First-principles data

Formula	System	Functional	Remark	Result
isolated neutral C–Mo atom pair	lowest electronic state found, classical scattering by the repulsive part of the potential, by centre-of-mass energy	scalar-relativistic LDA	not checked against measurements	elastic momentum-transfer cross section Qm at 100 eV 2.36 Å²; elastic momentum-transfer cross section Qm at 300 eV 1.43 Å²; elastic momentum-transfer cross section Qm at 1000 eV 0.674 Å²; elastic momentum-transfer cross section Qm at 3000 eV 0.296 Å²
an isolated pair of neutral B and S atoms	lowest electronic state found, classical scattering by the repulsive part of the potential, by centre-of-mass energy	scalar-relativistic Hartree-Fock	not checked against measurements	elastic momentum-transfer cross section Qm at 100 eV 1.91 Å²; elastic momentum-transfer cross section Qm at 300 eV 0.916 Å²; elastic momentum-transfer cross section Qm at 1000 eV 0.366 Å²; elastic momentum-transfer cross section Qm at 3000 eV 0.130 Å²
an isolated pair of neutral Rb and Xe atoms	lowest electronic state found, classical scattering by the repulsive part of the potential, by centre-of-mass energy	scalar-relativistic LDA	not checked against measurements	elastic momentum-transfer cross section Qm at 100 eV 6.08 Å²; elastic momentum-transfer cross section Qm at 300 eV 3.57 Å²; elastic momentum-transfer cross section Qm at 1000 eV 1.88 Å²; elastic momentum-transfer cross section Qm at 3000 eV 0.987 Å²
isolated neutral Al–Pd atom pair	lowest electronic state found, classical scattering by the repulsive part of the potential, by centre-of-mass energy	scalar-relativistic ωB97M-V	not checked against measurements	elastic momentum-transfer cross section Qm at 100 eV 3.60 Å²; elastic momentum-transfer cross section Qm at 300 eV 2.21 Å²; elastic momentum-transfer cross section Qm at 1000 eV 1.10 Å²; elastic momentum-transfer cross section Qm at 3000 eV 0.529 Å²
isolated neutral Al–Nb atom pair	lowest electronic state found, classical scattering by the repulsive part of the potential, by centre-of-mass energy	scalar-relativistic ωB97M-V	not checked against measurements	elastic momentum-transfer cross section Qm at 100 eV 3.77 Å²; elastic momentum-transfer cross section Qm at 300 eV 2.18 Å²; elastic momentum-transfer cross section Qm at 1000 eV 1.04 Å²; elastic momentum-transfer cross section Qm at 3000 eV 0.494 Å²
isolated neutral Br–Cs atom pair	lowest electronic state found, classical scattering by the repulsive part of the potential, by centre-of-mass energy	scalar-relativistic PBE0	not checked against measurements	elastic momentum-transfer cross section Qm at 100 eV 5.72 Å²; elastic momentum-transfer cross section Qm at 300 eV 3.44 Å²; elastic momentum-transfer cross section Qm at 1000 eV 1.84 Å²; elastic momentum-transfer cross section Qm at 3000 eV 0.958 Å²
an isolated pair of neutral Be and Sn atoms	lowest electronic state found, classical scattering by the repulsive part of the potential, by centre-of-mass energy	scalar-relativistic CCSD(T)	not checked against measurements	elastic momentum-transfer cross section Qm at 100 eV 2.49 Å²; elastic momentum-transfer cross section Qm at 300 eV 1.36 Å²; elastic momentum-transfer cross section Qm at 1000 eV 0.591 Å²; elastic momentum-transfer cross section Qm at 3000 eV 0.245 Å²
isolated neutral Tc–Pd atom pair	lowest electronic state found, classical scattering by the repulsive part of the potential, by centre-of-mass energy	scalar-relativistic PBE0	not checked against measurements	elastic momentum-transfer cross section Qm at 100 eV 4.58 Å²; elastic momentum-transfer cross section Qm at 300 eV 3.04 Å²; elastic momentum-transfer cross section Qm at 1000 eV 1.80 Å²; elastic momentum-transfer cross section Qm at 3000 eV 0.980 Å²
isolated neutral Cd–Tl atom pair	lowest electronic state found, classical scattering by the repulsive part of the potential, by centre-of-mass energy	scalar-relativistic Hartree-Fock	not checked against measurements	elastic momentum-transfer cross section Qm at 100 eV 5.91 Å²; elastic momentum-transfer cross section Qm at 300 eV 3.88 Å²; elastic momentum-transfer cross section Qm at 1000 eV 2.22 Å²; elastic momentum-transfer cross section Qm at 3000 eV 1.24 Å²
isolated neutral P–Ta atom pair	lowest electronic state found, classical scattering by the repulsive part of the potential, by centre-of-mass energy	scalar-relativistic CCSD(T)	not checked against measurements; less sure, as one determinant describes the pair poorly	elastic momentum-transfer cross section Qm at 100 eV 4.00 Å²; elastic momentum-transfer cross section Qm at 300 eV 2.46 Å²; elastic momentum-transfer cross section Qm at 1000 eV 1.28 Å²
an isolated pair of neutral Al and Kr atoms	lowest electronic state found, classical scattering by the repulsive part of the potential, by centre-of-mass energy	scalar-relativistic Hartree-Fock	not checked against measurements	elastic momentum-transfer cross section Qm at 100 eV 3.84 Å²; elastic momentum-transfer cross section Qm at 300 eV 2.07 Å²; elastic momentum-transfer cross section Qm at 1000 eV 1.00 Å²; elastic momentum-transfer cross section Qm at 3000 eV 0.458 Å²
isolated neutral Na–Pd atom pair	lowest electronic state found, classical scattering by the repulsive part of the potential, by centre-of-mass energy	scalar-relativistic CCSD(T)	not checked against measurements	elastic momentum-transfer cross section Qm at 100 eV 3.41 Å²
an isolated pair of neutral Zr and Ag atoms	lowest electronic state found, classical scattering by the repulsive part of the potential, by centre-of-mass energy	scalar-relativistic MP2	not checked against measurements	elastic momentum-transfer cross section Qm at 100 eV 4.78 Å²; elastic momentum-transfer cross section Qm at 300 eV 3.09 Å²; elastic momentum-transfer cross section Qm at 1000 eV 1.79 Å²; elastic momentum-transfer cross section Qm at 3000 eV 0.956 Å²
isolated neutral Pd–Lu atom pair	lowest electronic state found, classical scattering by the repulsive part of the potential, by centre-of-mass energy	scalar-relativistic MP2	not checked against measurements	elastic momentum-transfer cross section Qm at 100 eV 4.74 Å²; elastic momentum-transfer cross section Qm at 300 eV 3.19 Å²
isolated neutral Ti–Cu atom pair	lowest electronic state found, classical scattering by the repulsive part of the potential, by centre-of-mass energy	scalar-relativistic CCSD(T)	not checked against measurements; less sure, as one determinant describes the pair poorly	elastic momentum-transfer cross section Qm at 100 eV 3.20 Å²; elastic momentum-transfer cross section Qm at 300 eV 1.93 Å²; elastic momentum-transfer cross section Qm at 1000 eV 1.03 Å²; elastic momentum-transfer cross section Qm at 3000 eV 0.532 Å²
isolated neutral Mg–S atom pair	lowest electronic state found, classical scattering by the repulsive part of the potential, by centre-of-mass energy	scalar-relativistic LDA	not checked against measurements	elastic momentum-transfer cross section Qm at 100 eV 2.63 Å²; elastic momentum-transfer cross section Qm at 300 eV 1.42 Å²; elastic momentum-transfer cross section Qm at 1000 eV 0.659 Å²; elastic momentum-transfer cross section Qm at 3000 eV 0.262 Å²
isolated neutral H–B atom pair	lowest electronic state found, classical scattering by the repulsive part of the potential, by centre-of-mass energy	scalar-relativistic r2SCAN	not checked against measurements	elastic momentum-transfer cross section Qm at 100 eV 0.352 Å²; elastic momentum-transfer cross section Qm at 300 eV 0.108 Å²; elastic momentum-transfer cross section Qm at 1000 eV 0.0222 Å²
isolated neutral V–Ge atom pair	lowest electronic state found, classical scattering by the repulsive part of the potential, by centre-of-mass energy	scalar-relativistic PBE0	not checked against measurements	elastic momentum-transfer cross section Qm at 100 eV 3.68 Å²; elastic momentum-transfer cross section Qm at 300 eV 2.23 Å²; elastic momentum-transfer cross section Qm at 1000 eV 1.12 Å²; elastic momentum-transfer cross section Qm at 3000 eV 0.574 Å²
an isolated pair of neutral Pd and Pb atoms	lowest electronic state found, classical scattering by the repulsive part of the potential, by centre-of-mass energy	scalar-relativistic LDA	not checked against measurements	elastic momentum-transfer cross section Qm at 100 eV 5.69 Å²; elastic momentum-transfer cross section Qm at 300 eV 3.76 Å²; elastic momentum-transfer cross section Qm at 1000 eV 2.17 Å²; elastic momentum-transfer cross section Qm at 3000 eV 1.22 Å²
an isolated pair of neutral Se and Mo atoms	lowest electronic state found, classical scattering by the repulsive part of the potential, by centre-of-mass energy	scalar-relativistic LDA	not checked against measurements	elastic momentum-transfer cross section Qm at 100 eV 4.52 Å²; elastic momentum-transfer cross section Qm at 300 eV 2.85 Å²; elastic momentum-transfer cross section Qm at 1000 eV 1.52 Å²; elastic momentum-transfer cross section Qm at 3000 eV 0.814 Å²
an isolated pair of neutral P and Sr atoms	lowest electronic state found, classical scattering by the repulsive part of the potential, by centre-of-mass energy	scalar-relativistic CCSD(T)	not checked against measurements	elastic momentum-transfer cross section Qm at 100 eV 4.06 Å²; elastic momentum-transfer cross section Qm at 300 eV 2.36 Å²; elastic momentum-transfer cross section Qm at 1000 eV 1.11 Å²; elastic momentum-transfer cross section Qm at 3000 eV 0.522 Å²
isolated neutral Kr–Rb atom pair	lowest electronic state found, classical scattering by the repulsive part of the potential, by centre-of-mass energy	scalar-relativistic MP2	not checked against measurements	elastic momentum-transfer cross section Qm at 100 eV 5.33 Å²; elastic momentum-transfer cross section Qm at 300 eV 3.04 Å²; elastic momentum-transfer cross section Qm at 1000 eV 1.53 Å²; elastic momentum-transfer cross section Qm at 3000 eV 0.803 Å²
isolated neutral Nb–Cs atom pair	lowest electronic state found, classical scattering by the repulsive part of the potential, by centre-of-mass energy	scalar-relativistic MP2	not checked against measurements; less sure, as one determinant describes the pair poorly	elastic momentum-transfer cross section Qm at 100 eV 5.79 Å²; elastic momentum-transfer cross section Qm at 300 eV 3.63 Å²; elastic momentum-transfer cross section Qm at 1000 eV 1.96 Å²; elastic momentum-transfer cross section Qm at 3000 eV 1.05 Å²
isolated neutral Zn–I atom pair	lowest electronic state found, classical scattering by the repulsive part of the potential, by centre-of-mass energy	scalar-relativistic ωB97M-V	not checked against measurements	elastic momentum-transfer cross section Qm at 100 eV 4.52 Å²; elastic momentum-transfer cross section Qm at 300 eV 2.89 Å²; elastic momentum-transfer cross section Qm at 1000 eV 1.62 Å²; elastic momentum-transfer cross section Qm at 3000 eV 0.849 Å²
isolated neutral Kr–Pt atom pair	lowest electronic state found, classical scattering by the repulsive part of the potential, by centre-of-mass energy	scalar-relativistic PBE0	not checked against measurements	elastic momentum-transfer cross section Qm at 100 eV 4.96 Å²; elastic momentum-transfer cross section Qm at 300 eV 3.26 Å²; elastic momentum-transfer cross section Qm at 1000 eV 1.88 Å²; elastic momentum-transfer cross section Qm at 3000 eV 1.03 Å²
isolated neutral Be–Os atom pair	lowest electronic state found, classical scattering by the repulsive part of the potential, by centre-of-mass energy	scalar-relativistic MP2	not checked against measurements	elastic momentum-transfer cross section Qm at 100 eV 2.33 Å²; elastic momentum-transfer cross section Qm at 300 eV 1.33 Å²; elastic momentum-transfer cross section Qm at 1000 eV 0.627 Å²; elastic momentum-transfer cross section Qm at 3000 eV 0.278 Å²
an isolated pair of neutral Mn and Au atoms	lowest electronic state found, classical scattering by the repulsive part of the potential, by centre-of-mass energy	scalar-relativistic Hartree-Fock	not checked against measurements	elastic momentum-transfer cross section Qm at 100 eV 4.60 Å²; elastic momentum-transfer cross section Qm at 300 eV 2.82 Å²; elastic momentum-transfer cross section Qm at 1000 eV 1.59 Å²; elastic momentum-transfer cross section Qm at 3000 eV 0.882 Å²
an isolated pair of neutral Ru and Ag atoms	lowest electronic state found, classical scattering by the repulsive part of the potential, by centre-of-mass energy	scalar-relativistic CCSD(T)	not checked against measurements	elastic momentum-transfer cross section Qm at 100 eV 4.89 Å²; elastic momentum-transfer cross section Qm at 300 eV 3.14 Å²; elastic momentum-transfer cross section Qm at 1000 eV 1.82 Å²
isolated neutral Na–W atom pair	lowest electronic state found, classical scattering by the repulsive part of the potential, by centre-of-mass energy	scalar-relativistic r2SCAN	not checked against measurements	elastic momentum-transfer cross section Qm at 100 eV 3.64 Å²; elastic momentum-transfer cross section Qm at 300 eV 2.11 Å²; elastic momentum-transfer cross section Qm at 1000 eV 1.09 Å²; elastic momentum-transfer cross section Qm at 3000 eV 0.547 Å²
isolated neutral F–Au atom pair	lowest electronic state found, classical scattering by the repulsive part of the potential, by centre-of-mass energy	scalar-relativistic MP2	not checked against measurements	elastic momentum-transfer cross section Qm at 100 eV 3.20 Å²; elastic momentum-transfer cross section Qm at 300 eV 1.98 Å²; elastic momentum-transfer cross section Qm at 1000 eV 1.04 Å²; elastic momentum-transfer cross section Qm at 3000 eV 0.511 Å²
isolated neutral Zn–Br atom pair	lowest electronic state found, classical scattering by the repulsive part of the potential, by centre-of-mass energy	scalar-relativistic r2SCAN	not checked against measurements	elastic momentum-transfer cross section Qm at 100 eV 3.79 Å²; elastic momentum-transfer cross section Qm at 300 eV 2.38 Å²; elastic momentum-transfer cross section Qm at 1000 eV 1.35 Å²; elastic momentum-transfer cross section Qm at 3000 eV 0.693 Å²
isolated neutral Ag–Ba atom pair	lowest electronic state found, classical scattering by the repulsive part of the potential, by centre-of-mass energy	scalar-relativistic r2SCAN	not checked against measurements	elastic momentum-transfer cross section Qm at 100 eV 5.40 Å²; elastic momentum-transfer cross section Qm at 300 eV 3.55 Å²; elastic momentum-transfer cross section Qm at 1000 eV 2.05 Å²; elastic momentum-transfer cross section Qm at 3000 eV 1.11 Å²